* strontium stannate (SrSnO₃) (Imma), (011) slab, O-terminated, with Sn beneath, from the bulk band edges: r²SCAN CBM depth below vacuum 5.25 eV